Simulation summary

Al2CoTi [#160] was studied in DFT (PBEsol), where its volume equals 14.5 Å^3/atom.